DFT results

At the DFT (r2SCAN) level, the sodium gadolinium oxide NaGdO₂ in I4₁/amd (+1% equibiaxial strain in (001)) shows a net moment of 1.8 μB/atom. At the revPBE level, the vanadium iron oxide VFeO₃ in R3 (using the CrFeO₃ cell parameters) shows a density of states within about 0.2 eV of the Fermi level of 0.872 states/eV per atom and a largest spin moment on one atom of 3.593 μB. According to GLLB-SC, the sodium niobium oxide NaNbO₃ in R3m has a mean electron mass of 0.79 m_e. According to DFT (r2SCAN), defect chalcopyrite HgGa₂S₄ has a computed smallest direct gap of 2.053 eV. Experiment gives HgGa2S4 (I-4) a smallest direct gap of 2.84 eV (thiogallate, 300 K, optical). According to DFT (PBEsol), Cd1 N2 Si1 in R3m (-1% equibiaxial strain in (0001)) has a lattice constant a of 3.101 Å, a lattice constant c of 17.22 Å, a density of 5.853 g/cm³, a mean distance to the nearest neighbour of 1.827 Å, a shortest distance from Si to its first shell of neighbours of 1.629 Å and a longest distance from Si to its first shell of neighbours of 1.629 Å. At the PET-OMat-S (machine-learned potential) level, intermetallic Mn₂HgSn in Pmmm (remark: not the ground state) shows an energy of formation of 0.3 eV/atom. At the MACE-MPA-0 (machine-learned potential) level, VNbO4 in Cmmm (-1.5% uniaxial strain along [100]) shows an energy relative to the unstrained cell of 2.831 meV/atom and a uniaxial stress, positive in tension of -5.223 GPa. According to rVV10, Ge3 Mg1 O6 Zn2 in P3m1 (remark: doubtful) has a hole mass (harmonic mean over directions) of 0.955 m_e. At the DFT-LDA level, the lead aluminum tin oxide PbAl₂SnO₆ in P3̄m1 (remark: doubtful: it includes the strain energy of another functional's geometry) shows an energy of formation of -2.2 eV/atom. According to PET-OMat-S (machine-learned potential), Ge1 Pb1 Pt2 in Pmn2₁ has a lowest optical phonon at the zone centre (negative if imaginary) of 45.62 cm⁻¹. At the PET-OMAD-S (machine-learned potential) level, the tantalum niobium silicide Ta₂NbSi₆ in C222 (shear strain of +6.75% between the [100] and [001] directions) shows an energy relative to the unstrained cell of 24.36 meV/atom and a shear stress of 8.106 GPa. According to DFT-LDA, intermetallic FeMnCdPb in P4mm (at 4.5 GPa) has a computed band gap of 0.0 eV.